First-principles data

| Formula | Space group | Functional | Result |
|---|---|---|---|
| Mg2SnO4 | Cmmm | a calculation of effective masses (r²SCAN on HSE06's structure, without spin-orbit coupling) | smallest principal effective mass of holes 1.11 m₀; splitting between the top two valence bands at the VBM 0.98 eV; smallest vertical gap to the next band up among states near the conduction band edge 3.46 eV; minimum splitting between the top two valence bands near the VBM 0.24 eV |
| LuTeI | Pmmn | a calculation of effective masses (r²SCAN on HSE06+D3's structure, without spin-orbit coupling) | smallest principal effective mass of holes 0.23 m₀; splitting between the top two valence bands at the VBM 0.27 eV; smallest vertical gap to the next band up among states near the conduction band edge 0.00 eV; minimum splitting between the top two valence bands near the VBM 0.18 eV |
| AlSbO₄ | Cmmm | a calculation of effective masses (r²SCAN on HSE06's structure, without spin-orbit coupling) | smallest principal effective mass of holes 1.06 m₀; largest principal effective mass of holes 1.77 m₀; splitting between the top two valence bands at the VBM 0.69 eV; smallest vertical gap to the next band up among states near the conduction band edge 3.54 eV; minimum splitting between the top two valence bands near the VBM 0.60 eV |
| AlLiSeS | Cc | a calculation of effective masses (r²SCAN on HSE06's structure, without spin-orbit coupling) | smallest principal effective mass of holes 0.98 m₀; largest principal effective mass of holes 8.17 m₀; splitting between the top two valence bands at the VBM 0.43 eV; min[E_CB2(k) − E_CB1(k)] for k near the CBM (r2SCAN) 0.49 eV; minimum splitting between the top two valence bands near the VBM 0.17 eV; energy separation between the CBM and the opposite-spin conduction band edge 0.00 eV |
| SD-Li₂PO₂N | - | a calculation of effective masses (r²SCAN on HSE06's structure, without spin-orbit coupling) | smallest principal effective mass of holes 7.54 m₀; largest principal effective mass of holes 16.32 m₀; splitting between the top two valence bands at the VBM 0.39 eV; smallest vertical gap to the next band up among states near the conduction band edge 1.01 eV; minimum splitting between the top two valence bands near the VBM 0.00 eV |
| delafossite AlAgO₂ | R3̄m | a calculation of effective masses (r²SCAN on HSE06's structure, without spin-orbit coupling) | smallest principal effective mass of holes 1.31 m₀; largest principal effective mass of holes 1.51 m₀; splitting between the top two valence bands at the VBM 1.61 eV; smallest vertical gap to the next band up among states near the conduction band edge 4.74 eV; minimum splitting between the top two valence bands near the VBM 1.37 eV; energy separation between the CBM and the opposite-spin conduction band edge 0.00 eV |
| HgAsO₃ | P3̄1m | a calculation of effective masses (r²SCAN on HSE06's structure, without spin-orbit coupling) | smallest principal effective mass of holes 0.37 m₀; largest principal effective mass of holes 1.95 m₀; splitting between the top two valence bands at the VBM 0.92 eV; smallest vertical gap to the next band up among states near the conduction band edge 3.77 eV; minimum splitting between the top two valence bands near the VBM 0.74 eV |
| Ba2YTaO6 | Fm-3m | a calculation of effective masses (r²SCAN on HSE06's structure, without spin-orbit coupling) | smallest principal effective mass of holes 2.21 m₀; largest principal effective mass of holes 2.21 m₀; splitting between the top two valence bands at the VBM 0.00 eV; smallest vertical gap to the next band up among states near the conduction band edge 0.00 eV; minimum splitting between the top two valence bands near the VBM 0.00 eV |
| cubic perovskite PbGeO₃ | - | a calculation of effective masses (r²SCAN on HSE06's structure, without spin-orbit coupling) | smallest principal effective mass of holes 0.61 m₀; largest principal effective mass of holes 0.61 m₀; splitting between the top two valence bands at the VBM 1.50 eV; smallest vertical gap to the next band up among states near the conduction band edge 5.00 eV; minimum splitting between the top two valence bands near the VBM 1.33 eV |
| BiCaLi | Pnma | a calculation of effective masses (r²SCAN on HSE06+D3's structure, without spin-orbit coupling) | smallest principal effective mass of holes 0.10 m₀; largest principal effective mass of holes 0.62 m₀; splitting between the top two valence bands at the VBM 0.25 eV; smallest vertical gap to the next band up among states near the conduction band edge 0.00 eV; minimum splitting between the top two valence bands near the VBM 0.20 eV; average effective mass of the heavier carrier (r2SCAN) 0.48 m₀ |
| Ga₂GeSiS₂ | P2₁/m | a calculation of effective masses (r²SCAN on HSE06's structure, without spin-orbit coupling) | smallest principal effective mass of holes 0.16 m₀; splitting between the top two valence bands at the VBM 0.08 eV; smallest vertical gap to the next band up among states near the conduction band edge 0.46 eV; minimum splitting between the top two valence bands near the VBM 0.04 eV; energy separation between the CBM and the opposite-spin conduction band edge 0.00 eV; magnitude of the exchange splitting of the valence band edge 0.00 eV |
| ScLuK₂S₄ | P3̄m1 | a calculation of effective masses (r²SCAN on HSE06's structure, without spin-orbit coupling) | smallest principal effective mass of holes 0.61 m₀; splitting between the top two valence bands at the VBM 0.00 eV; smallest vertical gap to the next band up among states near the conduction band edge 0.46 eV; minimum splitting between the top two valence bands near the VBM 0.00 eV; average effective mass of the heavier carrier (r2SCAN) 1.02 m₀ |